Computed values

HSE06 hybrid DFT predicts that intermetallic Ti4CrGa3(100) (I4/mmm) (8.5 Å film) (remark: doubtful: it includes the strain energy of another functional's geometry) has a surface energy of 1.96 J/m2.
DFT (PBEsol) predicts that the (010) surface of LaNi2Al5 (Immm) (14.0 Å film) has a surface energy of 1.71 J/m2.
r2SCAN+D3(BJ)-ATM gives a (100)-oriented surface of barium gold phosphide (Ba8Au2P) (C2/m) (13.2 Å film) (remark: doubtful: it includes the strain energy of another functional's geometry) a surface energy of 0.30 J/m2.
r2SCAN+D4 predicts that the (100) surface of Sr2Ag2In (C2/c) (15.4 Å film) (remark: doubtful: it includes the strain energy of another functional's geometry) has a surface energy of 0.66 J/m2.